third transition state in the aqueous cleavage of the Si-C bond of Si(OH)2F-CH2SiH3 (a cluster model of SiC or SiCO) by two HF, 3 further explicit waters, etchant at 1 mol/L, its parts already together, associative path; at this point: Si-C breaks and H transfer / ωB97M-V/SMD//B3LYP-D4 / Si-C WBO (bond to leaving group) 0.37 / IAO atomic charge at the Si centre 1.94 e / intrinsic atomic orbital (IAO) charge of the departing carbon -1.12 e
SiF3-CF3 in water, reactant state, dash marks the bond to be attacked / ωB97M-V/SMD//B3LYP-D4 / Si-C WBO (bond to leaving group) 0.72 / IAO atomic charge at the Si centre 2.01 e / intrinsic atomic orbital (IAO) charge of the departing carbon 0.57 e / energy of the highest occupied molecular orbital -12.898 eV / LUMO eigenvalue (state may have diffuse character) 0.745 eV
second transition state in the aqueous cleavage of the Si-C bond of SiF3-CH3 (a cluster model of a low-k organosilicate) by water, 1 further explicit water, in pure water, associative path; at this point: Si-C breaks and 2 H transfers / ωB97M-V/SMD//B3LYP-D4 / Si-C WBO (bond to leaving group) 0.47 / IAO atomic charge at the Si centre 1.98 e / intrinsic atomic orbital (IAO) charge of the departing carbon -0.91 e
second transition state in the aqueous cleavage of the Si-C bond of SiF3-CH2SiH3 (a cluster model of SiC or SiCO) by water (helped by ethylenediamine), 3 further explicit waters, etchant at 1 mol/L, associative path; at this point: Si-O forms and H transfer / ωB97M-V/SMD//B3LYP-D4 / Si-C WBO (bond to leaving group) 0.69 / IAO atomic charge at the Si centre 1.84 e / intrinsic atomic orbital (IAO) charge of the departing carbon -1.09 e / WBI of the forming Si–O bond 0.34
intermediate in the aqueous cleavage of the Si-C bond of Si(OH)2F-CH2SiH3 (a cluster model of SiC or SiCO) by H3PO4, 3 further explicit waters, etchant at 1 mol/L, associative path; at this point: adduct / ωB97M-V/SMD//B3LYP-D4 / Si-C WBO (bond to leaving group) 0.76 / IAO atomic charge at the Si centre 1.83 e / intrinsic atomic orbital (IAO) charge of the departing carbon -1.12 e
the first intermediate in the aqueous cleavage of the Si-C bond of SiF3-C(SiH3)3 (a cluster model of SiC or SiCO) by HF2⁻, 3 further explicit waters, etchant at 1 mol/L, associative path; at this point: adduct / ωB97M-V/SMD//B3LYP-D4 / Si-C WBO (bond to leaving group) 0.72 / IAO atomic charge at the Si centre 1.94 e / intrinsic atomic orbital (IAO) charge of the departing carbon -1.45 e
intermediate in the aqueous cleavage of the Si-C bond of Si(OSiH3)(OH)2-CH3 (a cluster model of a low-k organosilicate) by water (helped by NH3), 3 further explicit waters, etchant at 1 mol/L, associative path; at this point: adduct / ωB97M-V/SMD//B3LYP-D4 / Si-C WBO (bond to leaving group) 0.75 / IAO atomic charge at the Si centre 1.77 e / intrinsic atomic orbital (IAO) charge of the departing carbon -0.92 e
first transition state in the aqueous cleavage of the Si-C bond of Si(OH)3-CH2Si(OH)3 (a cluster model of SiC or SiCO) by HF2⁻, 3 further explicit waters, etchant at 1 mol/L, associative path; at this point: Si-F forms / ωB97M-V/SMD//B3LYP-D4 / Si-C WBO (bond to leaving group) 0.76 / IAO atomic charge at the Si centre 1.82 e / intrinsic atomic orbital (IAO) charge of the departing carbon -1.19 e / WBI of the forming Si–F bond 0.19
intermediate in the aqueous cleavage of the Si-C bond of Si(OH)3-CH3 (a cluster model of a low-k organosilicate) by HF2⁻, 2 further explicit waters, etchant at 1 mol/L, associative path; at this point: adduct / ωB97M-V/SMD//B3LYP-D4 / Si-C WBO (bond to leaving group) 0.77 / IAO atomic charge at the Si centre 1.82 e / intrinsic atomic orbital (IAO) charge of the departing carbon -0.93 e / Wiberg bond order (WBO) of the new silicon–fluorine bond 0.46
second transition state in the aqueous cleavage of the Si-C bond of SiF3-C2H5 (a cluster model of a low-k film, as made or after a plasma) by OH⁻, 3 further explicit waters, etchant at 1 mol/L, associative path; at this point: Si-O forms, Si-C breaks and H transfer / ωB97M-V/SMD//B3LYP-D4 / Si-C WBO (bond to leaving group) 0.36 / IAO atomic charge at the Si centre 1.93 e / intrinsic atomic orbital (IAO) charge of the departing carbon -0.71 e / WBI of the forming Si–O bond 0.41